Simulation summary

* low-density non-crystalline InGaZnO4 (mass density 5.53 g/cm³), O atom (bonded to 2 In and 1 Ga; 2.80 Å from the defect) at an O vacancy (charge 0; the missing O was bonded to 3 In and 1 Ga; nearest metals In at 1.5 Å, Ga at 1.8 Å, In at 2.6 Å, In at 2.7 Å and Ga at 3.2 Å): HSE06 on r2SCAN geometries (remark: such values missed their lab check; a learned potential made the glass; includes a lasting rearrangement of the glass) ¹⁷O QCC (C_Q) 6.81 MHz